Crystal & Space group & Method & Result & experiment \\
\hline
FeCo2B & Pnma & r²SCAN & density 8.05 g cm⁻³; E$_{hull}$ (compound itself excluded from the hull) 74 meV atom⁻¹; E$_{coh}$ 5.26 eV atom⁻¹; Fermi-level density of states 0.59 per eV per atom & - \\
monoclinic BeAl$_2$SiO$_6$ & P2$_1$/c, monoclinic & r²SCAN & density 3.64 g cm⁻³; E$_{hull}$ (compound itself excluded from the hull) 48 meV atom⁻¹; E$_{coh}$ 6.39 eV atom⁻¹ & - \\
Mg2Si5O12 & Ima2 & r²SCAN & density 2.32 g cm⁻³; E$_{hull}$ (compound itself excluded from the hull) 42 meV atom⁻¹; E$_{coh}$ 6.21 eV atom⁻¹ & - \\
rhombohedral Sc$_4$Nb$_4$C$_3$N$_5$ & R$\bar{3}$m, rhombohedral & r²SCAN & density 6.08 g cm⁻³; E$_{coh}$ 7.04 eV atom⁻¹; Fermi-level density of states 0.206 per eV per atom & - \\
trigonal Al$_2$BiSb$_2$ & P3m1, trigonal & r²SCAN & density 5.43 g cm⁻³; E$_{hull}$ (compound itself excluded from the hull) 25 meV atom⁻¹; E$_{coh}$ 3.10 eV atom⁻¹; Fermi-level density of states 0.10 per eV per atom & - \\
trigonal Ge$_5$Si$_7$As$_2$ & P3m1, trigonal & r2SCAN+D4 & density 3.88 g cm⁻³; E$_{hull}$ (compound itself excluded from the hull) 36 meV atom⁻¹ & - \\
orthorhombic Ag$_2$CdGeO$_4$ & Pmn2$_1$, orthorhombic & r²SCAN & density 6.49 g cm⁻³; E$_{hull}$ (compound itself excluded from the hull) 47 meV atom⁻¹; E$_{coh}$ 3.80 eV atom⁻¹ & - \\
tetragonal Mo$_3$B$_2$ & P4/mbm, tetragonal & r²SCAN & density 9.04 g cm⁻³; E$_{hull}$ (compound itself excluded from the hull) 19 meV atom⁻¹; E$_{coh}$ 6.24 eV atom⁻¹; Fermi-level density of states 0.47 per eV per atom & density 9.07 g/cm³ (tetragonal, theoretical density) \\
tetragonal La$_2$FeN$_2$ & I4/mmm, tetragonal & r²SCAN & density 6.82 g cm⁻³; E$_{hull}$ (compound itself excluded from the hull) 26 meV atom⁻¹; E$_{coh}$ 5.62 eV atom⁻¹; Fermi-level density of states 0.22 per eV per atom & - \\
cubic La$_3$Ag & Pm$\bar{3}$m, cubic & r2SCAN+rVV10 & density 7.15 g cm⁻³; E$_{hull}$ (compound itself excluded from the hull) 152 meV atom⁻¹; E$_{coh}$ 3.95 eV atom⁻¹; Fermi-level density of states 1.16 per eV per atom & - \\
hexagonal CdZn$_3$Se$_4$ & P6$_3$mc, hexagonal & r2SCAN+rVV10 & density 5.44 g cm⁻³; E$_{hull}$ (compound itself excluded from the hull) 12 meV atom⁻¹; E$_{coh}$ 2.94 eV atom⁻¹ & - \\
eta-manganese(II) nitride & - & r²SCAN & density 6.05 g cm⁻³; E$_{hull}$ (compound itself excluded from the hull) -57 meV atom⁻¹; E$_{coh}$ 4.44 eV atom⁻¹; Fermi-level density of states 0.28 per eV per atom & - \\
tetragonal FeAlN$_2$ & P$\bar{4}$m2, tetragonal & r²SCAN & density 4.26 g cm⁻³; E$_{hull}$ (compound itself excluded from the hull) 56 meV atom⁻¹; E$_{coh}$ 5.29 eV atom⁻¹ & - \\
orthorhombic K$_2$NiF$_5$ & Pnma, orthorhombic & r2SCAN+U & density 3.41 g cm⁻³; E$_{hull}$ (compound itself excluded from the hull) 15 meV atom⁻¹ & - \\
tetragonal BaIr$_2$P$_2$ & I4/mmm, tetragonal & r²SCAN & density 9.69 g cm⁻³; E$_{hull}$ (compound itself excluded from the hull) 28 meV atom⁻¹; E$_{coh}$ 5.59 eV atom⁻¹; Fermi-level density of states 0.49 per eV per atom & - \\
Rh2O3 & Pbcn & r²SCAN & density 8.31 g cm⁻³; E$_{hull}$ (compound itself excluded from the hull) -33 meV atom⁻¹; E$_{coh}$ 4.77 eV atom⁻¹ & density 8.35 g/cm³ (high-pressure orthorhombic, X-ray density) \\
orthorhombic MgHfSb$_2$O$_8$ & Immm, orthorhombic & r²SCAN & density 6.81 g cm⁻³; E$_{hull}$ (compound itself excluded from the hull) 35 meV atom⁻¹; E$_{coh}$ 5.37 eV atom⁻¹ & - \\
orthorhombic Pt$_7$I$_2$Br$_{12}$ & Cmce, orthorhombic & r²SCAN & density 6.34 g cm⁻³; E$_{hull}$ (compound itself excluded from the hull) 41 meV atom⁻¹; E$_{coh}$ 3.05 eV atom⁻¹ & - \\
monoclinic BaCaSn$_2$Te$_2$O$_{12}$ & P2$_1$, monoclinic & r²SCAN & density 6.00 g cm⁻³; E$_{hull}$ (compound itself excluded from the hull) 72 meV atom⁻¹; E$_{coh}$ 4.61 eV atom⁻¹ & - \\
monoclinic GdBiTi$_2$O$_7$ & P2$_1$, monoclinic & r2SCAN+U & density 7.08 g cm⁻³; E$_{hull}$ (compound itself excluded from the hull) 13 meV atom⁻¹ & - \\
rhombohedral PtSnSe & R3, rhombohedral & r2SCAN+rVV10 & density 10.48 g cm⁻³; E$_{hull}$ (compound itself excluded from the hull) -109 meV atom⁻¹; E$_{coh}$ 4.75 eV atom⁻¹ & - \\
orthorhombic Cr$_3$Al$_2$Ge$_4$ & Fdd2, orthorhombic & r²SCAN & density 6.38 g cm⁻³; E$_{hull}$ (compound itself excluded from the hull) 140 meV atom⁻¹; E$_{coh}$ 3.65 eV atom⁻¹; Fermi-level density of states 0.32 per eV per atom & - \\
orthorhombic Hf$_2$Sn$_4$Ta$_2$O$_{13}$ & C222$_1$, orthorhombic & r²SCAN & density 7.64 g cm⁻³; E$_{hull}$ (compound itself excluded from the hull) 62 meV atom⁻¹; E$_{coh}$ 6.34 eV atom⁻¹ & - \\
rhombohedral Nb$_2$In$_2$CS$_2$ & R$\bar{3}$m, rhombohedral & vdW-DF3-opt2 & density 6.17 g cm⁻³; E$_{hull}$ (compound itself excluded from the hull) 11 meV atom⁻¹; Fermi-level density of states 0.34 per eV per atom & - \\
triclinic KMg$_3$AlSi$_3$O$_{10}$(OH)$_2$ & P1, triclinic & r²SCAN & density 2.77 g cm⁻³; E$_{hull}$ (compound itself excluded from the hull) -10 meV atom⁻¹; E$_{coh}$ 5.64 eV atom⁻¹ & KMg3AlSi3O10(OH)2 (phlogopite, C2/m): density 2.75 g/cm³ \\
Pu2C3-type yttrium sesquicarbide & - & r²SCAN & density 5.07 g cm⁻³; E$_{hull}$ (compound itself excluded from the hull) 70 meV atom⁻¹; E$_{coh}$ 6.61 eV atom⁻¹; Fermi-level density of states 0.24 per eV per atom & density 5.09 g/cm³ (Pu2C3 type, X-ray density; prepared at 70 kbar, 1300 C, X-ray diffraction) \\
trigonal AgBeAlO$_3$ & P3m1, trigonal & r²SCAN & density 5.55 g cm⁻³; E$_{hull}$ (compound itself excluded from the hull) 17 meV atom⁻¹; E$_{coh}$ 5.56 eV atom⁻¹ & - \\
orthorhombic Hg$_2$ZnTe$_3$ & Cmc2$_1$, orthorhombic & r²SCAN & density 7.14 g cm⁻³; E$_{hull}$ (compound itself excluded from the hull) 10 meV atom⁻¹; E$_{coh}$ 1.84 eV atom⁻¹ & - \\
BaSrMgMoO6 & F-43m & PBEsol & density 5.80 g cm⁻³; E$_{hull}$ (compound itself excluded from the hull) 10 meV atom⁻¹ & - \\
triclinic BaAl$_2$O$_4$ (barium aluminate) & P1, triclinic & r²SCAN & density 4.11 g cm⁻³; E$_{coh}$ 6.25 eV atom⁻¹ & BaAl2O4 (P63): density 3.99 g/cm³ \\
rhombohedral WAs$_2$Te$_2$ & R3m, rhombohedral & r2SCAN+D4 & density 7.55 g cm⁻³; E$_{hull}$ (compound itself excluded from the hull) 20 meV atom⁻¹ & - \\
TiNiSi & F-43m & r²SCAN & density 5.26 g cm⁻³; E$_{hull}$ (compound itself excluded from the hull) 47 meV atom⁻¹; E$_{coh}$ 5.49 eV atom⁻¹ & - \\